Calculated properties

compound & space group & case & theory & remark & result \\
\hline
hexagonal La₂O₃(0001) surface, bare & - & etch step CH2F2(g) → CH2F (on 1 La and 1 O) + F (on 3 La), with the surface's La-O formed (CH2F2 breaking its C-F bond), 1.20 nm² surface cell & rev-vdW-DF2//r²SCAN+rVV10 & not checked against measurements; a lower path may exist & ΔE‡ relative to the adsorbed reactants 1.90 eV; barrier height relative to the separated reactants 1.56 eV; reverse barrier 3.29 eV; largest energy rise from any state to a later one on the reaction profile (overall barrier) 1.90 eV \\
bare AlAs(001)-c(4×4)β & - & reaction AsH3(g) → AsH2* + H* (dissociative adsorption) at the two atoms of one dimer (bare As and bare As), middle dimer of its block, 1.28 nm² cell & HSE06-D3(BJ)//r²SCAN+rVV10 & its k-points omit Γ, so the gap may be too wide; other bonds change too & calculated E_LUMO − E_HOMO of the thin slab with the products on the surface (surface states counted) 1.13 eV \\
a-InZnO (In:Zn = 1:1) & - & O atom (bonded to 1 In and 3 Zn; 3.16 Å from the defect) at interstitial H (charge -1; as H on metal; nearest metals In at 1.8 Å, Zn at 2.6 Å, In at 3.1 Å, Zn at 3.1 Å and Zn at 3.1 Å) & LAK on r²SCAN geometries & such values missed their lab check; a learned potential made the glass; usually not the lowest form at this charge & ¹⁷O quadrupolar coupling constant C_Q -2.55 MHz \\
initially bare Al(111), then modified (added Cl: 14.5 per nm²) & - & recoil ejection of AlCl from the surface, kick along the outward normal to the group fragment of 1 Al and 1 Cl as a whole with ligands that it shared with its neighbours, which has 8 Al-Al and 1 Cl-Al bonds to the surface and whose Al lies 5.68 Å below the highest atom, 0.83 nm² cell at 0 K, one trajectory after a recoil of 11.31 eV, the departing fragment being the kicked atoms with any ligands that hung on them, less any that have broken away & r²SCAN molecular dynamics & - & restoring force acting on the outgoing fragment, t = 377.68 fs 1.37 eV/Å; restoring force acting on the outgoing fragment, t = 420.14 fs -0.05 eV/Å; restoring force acting on the outgoing fragment, t = 470.41 fs -0.64 eV/Å \\
α-cristobalite SiO₂(101) slab bearing 4.9 single silanols (≡Si-OH) per square nanometer of surface & - & band of the antisymmetric C-H stretch of CH2 bonded to C and N (2 modes per cell) at the reacting site after the step O-SiMe3* + SiH2(NEt2)2 → O-SiH2(NEt2)* + SiMe3(NEt2) (earlier: SiMe3(NMe2) binds at O-H and loses NMe2 as HNMe2), cell area 1.6 nm² & GGA-PBEsol & such values missed their lab check in r2SCAN+rVV10; the product may have lower forms & intensity-weighted average harmonic wavenumber 2979 cm^-1 \\
monoclinic gallium oxide & - & sulfur at the oxygen position (S_O), O site type: 3 × Ga at mean 1.91 Å, spin polarization 0 μB at q = +2 and 1 μB at q = +1 & r²SCAN & one charge is never the lowest (negative U); one vibration describes it poorly; such values missed their lab check & effective phonon energy ħΩ in charge state +2, along the +2/+1 configuration coordinate 62 meV; effective phonon energy ħΩ in charge state +1, along the +2/+1 configuration coordinate 34 meV \\
gaseous IrF2Cl & - & name: chlorodifluoroiridium & G0W0@ωB97X-D3(BJ)//ωB97X-D3(BJ) & not checked against measurements & IE of occupied level 13, numbered from the top with degenerate levels merged 15.0 eV; IE of occupied level 14, numbered from the top with degenerate levels merged 15.1 eV; IE of occupied level 15, numbered from the top with degenerate levels merged 15.7 eV; IE of occupied level 16, numbered from the top with degenerate levels merged 15.8 eV; IE of occupied level 17, numbered from the top with degenerate levels merged 16.2 eV; IE of occupied level 18, numbered from the top with degenerate levels merged 16.9 eV \\
AlN(0001) with its top Al layer fully capped by OH and H₂O in a 3:1 ratio & - & surface O atom (bonded to H and Al, and to Hf of the adsorbate; donating an H bond to O; 0.1 Å above the adsorbate-free surface's top heavy atom) beside reacted Hf(NMe2)4 (turned into C8H26HfN4 (with H2 from the slab, on O)), coverage = 1.00/nm2 & r²SCAN on r²SCAN+rVV10 geometries & the slab has an unscreened polarization field; the surface is metastable, as it has a lower form; other products may be lower & net Bader charge of the oxygen atom in the ground state -1.47 e; QTAIM charge of O in the presence of the core hole, including the hole's charge -0.89 e \\
bare rutile GeO₂(110) & - & ordered monolayer of the alcohol C10H5F17O (R-OH → RO* + H*, R = 1H,1H,2H,2H-perfluorodecyl, H* on a surface anion) & rev-vdW-DF2 & this kind of calculation missed its lab check; sensitive to the slab's thickness; at one density or more, protons moved, so the layer isn't quite the equation's product & packing density with the lowest energy per molecule among 2.24, 2.8 and 3.74 2.24 molecules/nm² \\
interfacial Ca at coincident Mo(001)/TiN(001) & - & one impurity atom per 0.79 nm², near-coincidence match of 8:9 surface cells, in-plane rotation 45°, misfit accommodated by straining TiN -0.7% and -0.7% & GGA-PBEsol & the same calculation in r2SCAN missed its lab check; an idealized interface, with no sites tried inside the TiN & Rice-Wang strengthening energy per solute atom (positive = strengthening, negative = embrittling), solute remaining on the TiN surface 0.41 eV \\
Ir(cyclo[CH2CHCHCHCHCH])(MeCp) adsorbed on Ir(100) & - & - & rev-vdW-DF2 & a bond is so stretched that an adsorbate may be little more than its pieces; an adsorbate's ring lies on the surface, and has nearly left its metal & shortest bond from adsorbate Ir to surface Ir 2.51 angstrom; smallest bond length between C of the adsorbate and Ir of the surface 2.12 angstrom; longest carbon-carbon bond length in the adsorbate 1.52 angstrom; adsorbate Ir–C bond length 2.04 angstrom \\
TiTaN2 & I41/amd & Cd migration by the vacancy mechanism, an ordered alloy, on N's site, paired with a vacancy of N & PBEsol on r²SCAN geometries & not checked against measurements & Eb(solute–vacancy), with Eb > 0 for attraction 0.96 eV \\